First-principles data

compound; system; theory; remark; result
otherwise H-covered Si(001)-2×1; "reaction Ga(CH3)2* + H* → GaCH3* + CH4(g) (elimination from an adsorbed fragment; the group's CH3 leaves with the other site's H) at neighbouring atoms of two dimers in one row (Ge-Ga(CH3)2 and Ge-H), 2.36 nm² cell"; HSE06-D3(BJ)//r2SCAN+rVV10; not checked against measurements; "energy of the separated products relative to the initial state 0.19 eV; ΔE_r to the adsorbed state, before desorption 0.03 eV; desorption energy of the gas-phase product 0.16 eV"
hydrogenated amorphous SiCN with 21 atomic percent hydrogen (simulated as Si46N32C26H28); reaction Si-C + H2 → Si-H + H-C of one molecule with one Si-C bond, at one 1.9 Å bond picked for a low product, with the attacked Si bonded to 2 N and 2 C, and the leaving C to 3 Si at angles of 110° and 117° to the bond; r2SCAN on r2SCAN+rVV10 geometries; "the same calculation in r2SCAN+rVV10 missed its lab check on reaction energies; the glass is a bond-switching model; other bonds change too; this glass's gap and easiest reactions may be those of defects"; E(product) − E(empty glass) − E(free molecule) -1.42 eV
the reaction Hf(N(CH3)2)3(NH3)* → Hf(N(CH3)2)3(NH2)* + H* on Hf/N-terminated HfN(100); -; optB88-vdW//rev-vdW-DF2; this method puts whole depositions too far uphill; reaction energy at infinite separation of the adsorbed species -1.97 eV
reaction Ni(EtCp)2* → Ni(EtCp)* + (EtCp)* on Ni/Si-terminated NiSi(010) (axes b < a < c); -; rev-vdW-DF2; this method puts whole depositions too far uphill; reaction energy at infinite separation of the adsorbed species -2.55 eV
CH3CH2CHC* → CH3CHCHC* + H*, Al/Cu-terminated θ-CuAl2(101); -; optB88-vdW//rev-vdW-DF2; not checked against measurements; reaction energy at infinite separation of the adsorbed species 0.35 eV
NH3* → NH2* + H* on Ir(111) precovered with 9.7 O/nm²; 1.03 nm² cell; rev-vdW-DF2; "not checked against measurements; the layer rearranges into a higher form than its reference, and a lower one may exist; the search may have missed a lower arrangement of the layer"; reaction energy at infinite separation of the adsorbed species 1.48 eV
the reaction Al(C2H5)3Cl* → Al(C2H5)2Cl* + C2H5* on Al-terminated D023-ZrAl3(110); -; r2SCAN+rVV10//rev-vdW-DF2; this method puts whole depositions too far uphill; reaction energy at infinite separation of the adsorbed species -0.67 eV
reaction HfCpCl3* + Si* → HfCpCl2* + SiCl* on Si-terminated HfSi(210) (axes b < c < a); -; r2SCAN+rVV10//rev-vdW-DF2; this method puts whole depositions too far uphill; reaction energy at infinite separation of the adsorbed species 0.22 eV
COOH* dissociation to CO2* + H* at the (100) surface of rhodium; -; RPBE//rev-vdW-DF2; not checked against measurements; reaction energy at infinite separation of the adsorbed species 0.18 eV
the reaction SiF2I* → SiF2* + I* on Si/Ti-terminated Ti5Si3(0001); -; RPBE//rev-vdW-DF2; "not checked against measurements; the program warned about an electronic state"; reaction energy at infinite separation of the adsorbed species -1.08 eV
the reaction Al(C2H5)F2* → AlF2* + C2H5* on Al-terminated NiAl(100); -; rev-vdW-DF2; this method puts whole depositions too far uphill; reaction energy at infinite separation of the adsorbed species 0.07 eV
the reaction Al(N(CH3)2)(acac)* → Al(acac)* + N(CH3)2* on Al/Ru-terminated RuAl(110); acac: acetylacetonate; RPBE//rev-vdW-DF2; this method puts whole depositions too far uphill; reaction energy at infinite separation of the adsorbed species 0.41 eV
TiSi2(131) surface step CH3CCH(ad) → CH2CCH(ad) + H(ad) (Strukturbericht C54, Si/Ti-terminated, cell edges a < b < c); -; r2SCAN+rVV10//rev-vdW-DF2; not checked against measurements; reaction energy at infinite separation of the adsorbed species 0.20 eV
the reaction NH3* → NH2* + H* on Al/Co-terminated CoAl(110) precovered with 6.6 AlCl per nm²; 0.91 nm² cell; r2SCAN+rVV10//rev-vdW-DF2; "not checked against measurements; the slab's lower magnetic state isn't used"; reaction energy at infinite separation of the adsorbed species -0.25 eV
a-TiO2; reaction Ti-O + HCl → Ti-Cl + H-O of one molecule with one Ti-O bond, at one 1.92 Å bond picked for a low transition state, with the attacked Ti bonded to 5 O, and the leaving O to 3 Ti at angles of 101° and 131° to the bond; r2SCAN on r2SCAN+rVV10 geometries; "the same calculation in r2SCAN+rVV10 missed its lab check on reaction energies; a learned potential made the glass; other bonds change too; the search is unsure in glasses with a metal; the attacked bond doesn't fully break"; E(product) − E(empty glass) − E(free molecule) 0.37 eV
adsorbed CH3CH2CH2CH2 → adsorbed CH3CH2CH2CH + adsorbed H on η2-CuAl(001) with Al/Cu termination, lattice axes labelled so that b < c < a; -; rev-vdW-DF2; not checked against measurements; reaction energy at infinite separation of the adsorbed species 0.53 eV
(0001) surface of fluorinated α-Al2O3, 10.2 F atoms/nm²; "ligand transfer F* + SiCl4 → Cl* + SiFCl3, which hands Cl to a top Al atom (originally bonded to 2 O and 2 F; already with 1 Cl in place of as many F), 1.37 nm² cell"; ωB97M-V//r2SCAN+rVV10; "not checked against measurements; other bonds change too; the product has a lower form; the starting surface has a lower form"; "net reaction energy including product desorption, relative to the separated reactants 2.08 eV; product desorption energy 1.77 eV"
a-Ga2O3; reaction Ga-O + HF → Ga-F + H-O of one molecule with one Ga-O bond, at one 1.79 Å bond picked for a low transition state, with the attacked Ga bonded to 4 O, and the leaving O to 2 Ga at an angle of 103° to the bond; r2SCAN on r2SCAN+rVV10 geometries; "the same calculation in r2SCAN+rVV10 missed its lab check on reaction energies; a learned potential made the glass; other bonds change too; the search is unsure in glasses with a metal; the molecule falls apart with next to no barrier; the attacked bond doesn't fully break"; E(product) − E(empty glass) − E(free molecule) -1.36 eV
Cl/NH-terminated β-Si3N4(0001) (6.0 Cl/nm², 6.0 NH/nm²); "etch step (*N)2SiCl2 + HF(g) → (*N)SiCl2F + *NH (HF breaking the Si-N back bond; once the site has reacted with 1 HCl; the site also has a dative bond to *NH2), 1.50 nm² cell"; HSE06-D3(BJ)//r2SCAN+rVV10 with a CCSD(T) cluster correction; "not checked against measurements; includes the relief of any strain from the step before; other bonds change too"; product energy relative to the separated reactants -1.81 eV
SiH(a) → H(a) + Si(a) dissociation step on the Pt(111) facet; -; r2SCAN+rVV10//rev-vdW-DF2; not checked against measurements; reaction energy at infinite separation of the adsorbed species 0.02 eV
the reaction AlH(CH3)2Cl* → Al(CH3)2Cl* + H* on Al-terminated Ni2Al3(10-11); -; optB88-vdW//rev-vdW-DF2; this method puts whole depositions too far uphill; reaction energy at infinite separation of the adsorbed species -0.01 eV
decomposition of WOF4* to WOF3* + F* over silicon-terminated tetragonal WSi2(112) with preadsorbed oxygen (12.1 atoms/nm²); 1.24 nm² cell; RPBE//rev-vdW-DF2; "this method puts whole depositions too far uphill; the surface itself rearranges; an adsorbed state may be short-lived; it may split as it lands; the layer rearranges into a higher form than its reference, and a lower one may exist; may include a further rebuilding of the surface"; reaction energy at infinite separation of the adsorbed species -0.29 eV
H2O* → OH* + H* on Ru(0001) precovered with 6.9 Cl/nm²; 1.02 nm² cell; RPBE//rev-vdW-DF2; not checked against measurements; reaction energy at infinite separation of the adsorbed species 0.81 eV
the reaction CH3CHCHC* → CH2CHCHC* + H* on Mo/Si-terminated tetragonal MoSi2(110); -; rev-vdW-DF2; not checked against measurements; reaction energy at infinite separation of the adsorbed species 0.39 eV
reaction ZrF2* + H* → ZrF* + HF* on Si-terminated ZrSi2(021) (axes c < a < b); -; RPBE//rev-vdW-DF2; this method puts whole depositions too far uphill; reaction energy at infinite separation of the adsorbed species 1.69 eV
Ge(110) with one H on each top Ge atom; "etch step (*Ge)(*GeH)GeI2 + I2(g) → (*Ge)GeI3 + *GeHI (I2 breaking the Ge-Ge chain bond; once the site has reacted with 1 HI), 1.36 nm² cell"; RPBE//r2SCAN+rVV10; "not checked against measurements; other bonds change too"; reaction energy relative to the separated reactants -1.05 eV
reaction SiH3Cl* → SiH3* + Cl* on Ni-terminated δ-Ni2Si(100) (axes b < a < c) precovered with 2.9 CH2CHCH2 per nm²; 1.05 nm² cell; rev-vdW-DF2; "not checked against measurements; the layer rearranges into a higher form than its reference, and a lower one may exist"; reaction energy at infinite separation of the adsorbed species -0.28 eV
the reaction SiH2Cl2* → SiH2Cl* + Cl* on Si-terminated NiSi2(111) precovered with 1.7 PF3 per nm²; 1.15 nm² cell; r2SCAN+rVV10//rev-vdW-DF2; "not checked against measurements; an adsorbed state may be short-lived"; reaction energy at infinite separation of the adsorbed species -1.17 eV
surface reaction TaNI3(ads) + H(ads) → TaNI2(ads) + HI(ads) on N-terminated ε-TaN(10-11); -; optB88-vdW//rev-vdW-DF2; this method puts whole depositions too far uphill; reaction energy at infinite separation of the adsorbed species 1.94 eV
I atom transfer from adsorbed SiCl2I2 to the Si-terminated Mo5Si3(110) surface, leaving SiCl2I*; -; optB88-vdW//rev-vdW-DF2; not checked against measurements; reaction energy at infinite separation of the adsorbed species -1.84 eV
amorphous Si30B8O72 (borosilicate glass, 4 B : 15 Si); reaction Si-O + NH3 → Si-NH2 + H-O of one molecule with one Si-O bond, mean over 3 typical bonds; r2SCAN on r2SCAN+rVV10 geometries; "the same calculation in r2SCAN+rVV10 missed its lab check on reaction energies; the glass is a bond-switching model"; E(product) − E(empty glass) − E(free molecule) 1.15 eV
dissociation of adsorbed HI into adsorbed H and I on Al-terminated Al3Ta(110) precovered with 6.5 I per nm²; 1.4 nm² cell; rev-vdW-DF2; "not checked against measurements; the surface itself rearranges; the layer rearranges into a lower form than its reference; the layer rearranges into a higher form than its reference, and a lower one may exist; an adsorbed state may be short-lived; the layer has a lower arrangement that the search missed; the products may have a lower form, or attract"; reaction energy at infinite separation of the adsorbed species -0.30 eV